Computed values

compound  symmetry  functional  remark  ΔH_mix relative to BaTiO3 (R3m) and PbTiO3 (R3m) [meV atom⁻¹]
BaPb2Ti3O9  P3m1, #156  PBE  doubtful: the cell and its end members may not have kept one structure  2.020
BaPbTi2O6  R3m, #160  HSE06  doubtful: it includes the strain energy of another functional's geometry  1.848